{"compound": "gallium arsenide (GaAs)", "system": "Si_As-Va_As associate, charge +1, spin 1/2, about Cs symmetry, nucleus: As with 4 Ga at 2.45 to 2.48 Å, 2.45 Å from the atom with the most spin", "method": "PBEsol on HSE06 geometries", "remark": "this charge is never the stable one; the isotropic part lacks core polarization; in a test radical the isotropic part was over 25% off the all-electron value", "isotropic hyperfine coupling to arsenic-75 [MHz]": 19.1, "⁷⁵As anisotropic hyperfine constant b (A∥ = a + 2b) [MHz]": 10.9}